Calculated properties

| Compound | Space group | Method | Result |
|---|---|---|---|
| Ca2Mg(PO4)2·2H2O | #2 | DFT-r2SCAN | root mean square displacement (RMSD) of O along the crystallographic a axis at 298 K 0.089 angstrom; RMS atomic displacement (O, b axis, 298 K) 0.089 angstrom; 298 K rms displacement ⟨u_c²⟩^(1/2) of oxygen atoms 0.089 angstrom |
| SrLaCrO4 | #107 | r2SCAN+U | 298 K rms displacement ⟨u_c²⟩^(1/2) of oxygen atoms 0.083 angstrom; square root of the mean-square displacement (MSD) of O along an axis normal to c at 298 K 0.090 angstrom |
| KLaGeS4 | P21 | r2SCAN+rVV10 | root mean square displacement (RMSD) of K along the crystallographic a axis at 298 K 0.176 angstrom; RMS atomic displacement (K, b axis, 298 K) 0.185 angstrom; 298 K rms displacement ⟨u_c²⟩^(1/2) of potassium atoms 0.130 angstrom; root mean square displacement (RMSD) of La along the crystallographic a axis at 298 K 0.103 angstrom; RMS atomic displacement (La, b axis, 298 K) 0.121 angstrom; 298 K rms displacement ⟨u_c²⟩^(1/2) of lanthanum atoms 0.112 angstrom |
| GaNb3(PO4)6 | #146 | DFT-r2SCAN | 298 K rms displacement ⟨u_c²⟩^(1/2) of oxygen atoms 0.117 angstrom; square root of the mean-square displacement (MSD) of O along an axis normal to c at 298 K 0.113 angstrom |